| compound | space group | case | method | remark | result |
|---|---|---|---|---|---|
| Mo(321) with adsorbed BI | - | - | optB88-vdW//rev-vdW-DF2 | the same calculation in rev-vdW-DF2 missed its lab check; some starts fell apart, so it may be short-lived | formation energy relative to BH<sub>3</sub>(g), HI(g) and H<sub>2</sub>(g) -2.37 eV |
| cubic tungsten | Im-3m | substitutional In atom | PBEsol + defect scattering theory | spin-orbit coupling would change it | dρ_0/dc (c → 0) 8.03 μΩ cm per at.% |
| Σ51 (1 1 10)[1-10] symmetric tilt grain boundary in bcc Nb | - | - | r2SCAN + Landauer transport | this method missed its lab check | AR 0.539 fΩ m²; R̄ 51.0 %; area-normalized Landauer conductance 0.9466 ×10¹⁵ S/m² |
| amorphous Si<sub>44</sub>N<sub>62</sub>H<sub>26</sub> (a model of SiN:H at 20 at.% H concentration) | - | one Xe atom, bottleneck site of one supercell, within a ring formed by 7 Si and 7 N atoms, centred 1.38 Å from the closest atom of the undistorted network, shortest contact Xe···H = 2.28 Å | PBE0-D3(BJ) on r2SCAN+rVV10 geometries | not checked against measurements; the glass is a bond-switching model; bonds of the glass change | activation energy for permeation, from the gas phase to the top of the easiest path through the glass 5.83 eV |